Calculated properties

## ScCd3 (space group P63/mmc), (0001) surface, 7.2 Å film
r²SCAN results
remark: doubtful
density of states within about 0.2 eV of the Fermi level: 0.407 states/eV per atom